Computed values

Within harmonic transition-state theory on optB88-vdW//rev-vdW-DF2, Si3H8* → SiH3SiHSiH3* + H* on Ni/Si-terminated NiSi(111) with 1.7 preadsorbed CH2CHCH2 per nm² (simulation cell of 1.16 nm² in the surface plane) (remark: the same calculation in rev-vdW-DF2 missed its lab check on clean surfaces' barriers; getting through the layer probably has a higher barrier) is found to have a log10 of the forward rate constant in s⁻¹ (200 °C) of 9.4, a log10 of the forward rate constant in s⁻¹ (300 °C) of 9.8, a log10 of the forward rate constant in s⁻¹ (400 °C) of 10.1, a log10 of the backward rate constant in s⁻¹ (300 °C, per site at unit coverages) of -0.5 and a log10 of the reaction probability per collision from the gas (300 °C, if the layer doesn't block it) of -0.5.
Within r²SCAN+rVV10, an individual W adatom on Rh(111) at +1.5% (tensile) in-plane biaxial strain (remark: this method missed its lab check on metal adatoms; the slab's magnetism may be an artefact) is found to have an adsorption energy from the free atom (negative if bound) of -6.541 eV.
Within PBEsol (partly with r²SCAN force constants) + T-matrix and Boltzmann transport, aluminum-site carbon in aluminum antimonide (AlSb) (charge state -1, free-carrier scattering neglected, defect concentration 1 × 10²⁰ cm⁻³) (remark: the same calculation in r2SCAN missed its lab check on dopants that give free carriers; the defect's scattering is probably a little low; from a small supercell, whose images affect the defect strongly) is found to have a lattice thermal conductivity at 300 K (with only the defect's force-constant change) of 26.1 W/(m K).
Within DFT-r2SCAN, InGaZnO4 (R3m) containing 1.4×10²¹ cm⁻³ of Te_In defects (11.1% of In sites) (crystal with separate Ga and Zn layers, neutral dopants in a periodic supercell, undoped r2SCAN lattice parameters, C_s site symmetry, without SOC) (remark: not checked against measurements; another form is close in energy, and other methods may prefer it) is found to have a Fermi level above the conduction band edge (undoped host with as many electrons in jellium) of 1.344 eV.
A Zn atom (bonded to 5 O at 1.98 to 2.16 Å) in amorphous phase of In-Ga-Zn-O with 5:1:6 cation stoichiometry (quenched, defect-free, sample ID 7) was studied in HSE06 on r²SCAN geometries (remark: such values missed their lab check; a learned potential made the glass), where its quadrupole coupling C_Q of ⁶⁷Zn equals 19.7 MHz.
Within PW6B95-D3(BJ)//ωB97X-D3(BJ), the product complex formed when Zr(N(CH3)2)4 is protonolyzed by HCOOH in the gas phase to Zr(N(CH3)2)3(HCOO) and HN(CH3)2 (spin-zero state) (remark: not checked against measurements) is found to have an enthalpy at 298 K relative to the separated reactants of -180.6 kJ/mol.
Within DD-PBE0 on HSE06 geometries, the complex formed by silicon-site aluminum and silicon-site titanium in beta-Si3N4 (charge 0, spin 1/2, about C1 symmetry, nucleus: Si with 4 N at 1.72 to 1.77 Å, 1.77 Å from the atom with the most spin, the higher in isotropic coupling's size of 2 such) is found to have a net spin on the atom (in its Voronoi cell) of 0.000 electrons.
SiH3CH3* → SiH2CH3* + H* on Co/Si-terminated CoSi(100) with 3.4 preadsorbed CH2CHCH2 per nm² (simulation cell of 1.17 nm² in the surface plane) was studied in harmonic transition-state theory on RPBE//rev-vdW-DF2 (remark: the barrier may be too high, as the path starts above the reactants' lowest state; the layer rearranges into a higher form than its reference, and a lower one may exist), where its log10 of the reaction probability per collision from the gas (300 °C, if the layer doesn't block it) equals -10.7.
An O atom (of a hydroxyl; neighbours Ga at 2.03 Å (which has 5 O), Ga at 2.04 Å (5 O), Zn at 2.11 Å (4 O); H at 0.975 Å; 0.97 Å from the defect) at an O vacancy holding two H (charge +2; as one H on metal and a hydroxyl; the missing O was bonded to 2 Ga and 1 Zn; nearest metals Zn at 1.7 Å, Ga at 1.8 Å, Ga at 3.1 Å, Ga at 3.3 Å and Ga at 3.3 Å) in amorphous Ga-Zn oxide (Ga:Zn = 2:1) was studied in DFT-r2SCAN (remark: such values missed their lab check; a learned potential made the glass; includes a lasting rearrangement of the glass), where its quadrupole coupling C_Q of ¹⁷O equals -4.94 MHz and its field-gradient asymmetry η equals 0.51.
Within harmonic transition-state theory on r²SCAN+rVV10//rev-vdW-DF2, the reaction Ni(CH2CHCH2)(Cp)* → Ni(CH2CHCH)(Cp)* + H* on Ni-terminated δ-Ni2Si(100) (axes b < a < c) precovered with 1.9 CH2CHCH2 per nm² (1.05 nm² cell) (remark: the same calculation in rev-vdW-DF2 missed its lab check on clean surfaces' barriers; the layer rearranges into a higher form than its reference, and a lower one may exist; an adsorbate's ring lies on the surface, and has nearly left its metal; may be too fast, as any rise to the separated fragments isn't counted) is found to have a log10 of the forward rate constant in s⁻¹ (200 °C) of 6.1, a log10 of the forward rate constant in s⁻¹ (300 °C) of 7.4 and a log10 of the forward rate constant in s⁻¹ (400 °C) of 8.2.
free-standing InSe monolayer with Al at the Se site was studied in rev-vdW-DF2 (remark: not checked against measurements), where its formation energy when neutral (from fcc Al and solid Se) equals 2.93 eV.
antiparallel bilayer MgCl2 sliding from AbC AcB to AbC BaC stacking (bottom-up stacking notation, uppercase anions) was studied in r²SCAN+rVV10 (remark: not checked against measurements), where its energy of a shear domain wall (Frenkel-Kontorova model) equals 0.424 eV/nm, its energy of a tensile domain wall (Frenkel-Kontorova model) equals 0.685 eV/nm and its width of a tensile domain wall (Frenkel-Kontorova model) equals 5.97 nm.
A zirconium substitutional in diamond (C) (total spin moment of 1 μB in the +1 charge state and 0 μB in the 0 charge state) was studied in HISS (remark: from an extrapolated curve; such barriers missed their lab check, and real ones can be far lower), where its classical capture barrier from the configuration-coordinate curves (hole capture at charge 0) equals 0.19 eV.
Within HSE06 ΔSCF on r²SCAN geometries, an In atom (with a share of the trapped electrons; neighbours O at 2.15, 2.23, 2.25 and 2.31 Å; nearest metal Ga at 2.74 Å; 1.59 Å from the defect) at an O vacancy (charge 0; the missing O was bonded to 1 In and 2 Ga; nearest metals In at 1.6 Å, Ga at 1.7 Å, Ga at 2.4 Å, Ga at 3.2 Å and Ga at 3.7 Å) in amorphous In-Ga oxide (In:Ga = 1:2) (remark: not checked against measurements; a learned potential made the glass) is found to have a core-level In 3d binding-energy shift (relative to its element's mean in the defect-free film) of -0.17 eV.
Within HSE06-D3(BJ)//r²SCAN+rVV10, the etch reaction BaF2(s) + 2 NH3(g) → BaF2(NH3)2(g) of BaF2 bulk phase (space group Fm-3m) (remark: only r2SCAN+rVV10 has a lab check's verdict) is found to have an overall reaction energy per atom removed of 2.70 eV.
Vacancy-assisted cadmium migration in intermetallic RuAl (space group Pm-3m) (occupying the Al lattice site, associated with a missing Al atom) was studied in DFT-r2SCAN (remark: not checked against measurements; a structure wasn't relaxed in its final electronic state; an upper bound; activation energies built on it missed their lab check), where its migration barrier (in all three dimensions) equals 3.69 eV and its top of the highest hop in which the guest moves (above the lowest guest-vacancy pair) equals 3.67 eV.
Within DFT-PBEsol, Mo at the coincidence interface of Cu(111) with N-terminated wurtzite AlN(000-1) (one solute atom per 0.72 nm², matched at 13:9 surface cells, rotated by 13.9°, AlN strained by -2.2% and -2.2%) (remark: the same calculation in r2SCAN missed its lab check; an idealized interface, with no sites tried inside the AlN; the cell's two interfaces act on each other across the thin layer; the fracture surfaces are metastable; the conductor would break within itself first; includes a transfer of charge that parted faces wouldn't have) is found to have a Rice-Wang change in the work of separation per solute atom (negative if embrittling) (solute on the AlN fracture surface) of -4.12 eV.
the gas-phase protolysis TaH3Cp2 + CH3C(O)OH → TaH2(CH3C(O)O)Cp2 + H2 was studied in ωB97M-V//ωB97X-D3(BJ), where its Eckart tunneling factor at the highest transition state (100 °C) equals 1.2, its Eckart tunneling factor at the highest transition state (200 °C) equals 1.1, its Eckart tunneling factor at the highest transition state (300 °C) equals 1.1 and its Eckart tunneling factor at the highest transition state (400 °C) equals 1.1.
Within DFT-r2SCAN, a Ga atom (neighbours O at 1.86, 1.87 and 1.90 Å; H at 1.56 Å; nearest metal Ga at 2.99 Å; 1.56 Å from the defect) at interstitial H (charge -1; as H on metal; nearest metals Ga at 1.6 Å, Zn at 2.2 Å, Zn at 2.6 Å, Ga at 3.1 Å and Ga at 3.2 Å) in amorphous phase of In-Ga-Zn-O with 1:2:1 cation stoichiometry (remark: not checked against measurements; a learned potential made the glass; usually not the lowest form at this charge; includes a lasting rearrangement of the glass; without the cell's charged background, about 0.2 eV higher per unit of positive charge; with the core hole its sign may differ) is found to have an initial-state Ga 1s binding-energy shift (relative to its element's mean in the defect-free film) of -0.11 eV and an initial-state Ga 1s binding-energy shift (relative to the same atom without the defect) of -0.11 eV.
Brittle cleavage on a (100) plane containing an interstitial hydrogen layer in Fe (space group Im-3m) (hydrogen sheet concentration 3.22/nm², equivalent to 1 in every 4 primitive planar cells, neutral supercell, split at an interlayer distance of 1.39 Å) was studied in r²SCAN on rescaled PBEsol geometries (remark: not checked against measurements), where its change in the rigid work of separation per H atom (from the pure crystal's) equals -0.12 eV, its peak traction (in rigid separation, estimated at PBEsol's peak opening) equals 32.8 GPa and its relative change in the peak traction (from the pure crystal's, estimated at PBEsol's peak opening) equals 1.7 %.
An O atom (of a hydroxyl; neighbours Ga at 1.94 Å (which has 5 O), Ga at 2.02 Å (5 O); H at 0.974 Å; 0.97 Å from the defect) at interstitial H (charge +1; as a hydroxyl; nearest metals Ga at 2.4 Å, Ga at 2.5 Å, Ga at 2.9 Å, In at 3.0 Å and Ga at 3.1 Å) in a-InGaO (In:Ga = 1:5) was studied in HSE06 ΔSCF on r²SCAN geometries (remark: a learned potential made the glass; includes a lasting rearrangement of the glass; without the cell's charged background, about 0.2 eV higher per unit of positive charge), where its core-level O 1s binding-energy shift (relative to its element's mean in the defect-free film) equals 1.20 eV.
The complex formed by yttrium-site zirconium and an oxygen monovacancy in cubic Y2O3 (space group Ia-3) (charge 0, spin 1/2, on the Y site with 6 O at a mean 2.28 Å, about C1 symmetry, nucleus: Y with 5 O at 2.22 to 2.35 Å, 3.76 Å from the atom with the most spin) was studied in PBEsol on HSE06 geometries (remark: the isotropic part lacks core polarization), where its isotropic ⁸⁹Y hyperfine coupling a equals -15.6 MHz and its axial ⁸⁹Y hyperfine coupling b (A∥ = a + 2b) equals -1.49 MHz.
The band of the C-H stretch of CH3 bonded to N (the 3rd highest in wavenumber of 3 such; one mode per cell) at the reacting site after the step Ti(NMe2)4 → Ti(NMe2)3* + NMe2* on ruthenium(0001) carrying a quarter monolayer of oxygen in hcp hollows, (2×2) (lateral cell size 1.0 nm²) was studied in rev-vdW-DF2 (remark: the product may have lower forms), where its mean length of the stretching bonds equals 1.137 Å.
Within DFT-r2SCAN, an O atom (bonded to 1 In and 2 Ga; 1.53 Å from the defect) at an O vacancy with one H 4.4 Å away (charge +1; as H on metal; the missing O was bonded to 1 In and 2 Ga; the metals nearest to the vacant site are Ga at 2.1 Å, Ga at 2.5 Å, In at 2.7 Å, In at 3.1 Å and Ga at 3.2 Å) in a-InGaO (In:Ga = 2:1) (remark: not checked against measurements; a learned potential made the glass; without the cell's charged background, about 0.2 eV higher per unit of positive charge; with the core hole its sign may differ) is found to have an initial-state O 1s binding-energy shift (relative to its element's mean in the defect-free film) of 0.17 eV and an initial-state O 1s binding-energy shift (relative to the same atom without the defect) of 0.64 eV.